Computed values

compound, symmetry, lab value, theory, remark, result
SnCl2, Pnma, formation enthalpy = -333 kJ/mol (298 K), PBE, -, energy of formation -1.05 eV/atom
K3ErV2O8, P-3m1, -, r²SCAN+rVV10, 4f moments left out, net moment 0.00 μB/atom